Compound & Case & Theory & Remark & Core-level Mo 3d5/2 binding energy (from the Fermi level, calibrated to one measured line) [eV] & Core-level Mo 3d5/2 binding-energy shift (relative to the substrate's own line) [eV] \\
\hline
adsorbate-free Mo(110) & surface Mo atom (bonded to 10 Mo, and to O of the adsorbate; level with the adsorbate-free surface's top heavy atom; one of 3 alike) beside intact adsorbed CF3COOH, areal coverage of 0.89 per square nanometer & RPBE ΔSCF on r2SCAN+rVV10 geometries & its lab check passed, but had no case like this & 227.83 & -0.07 \\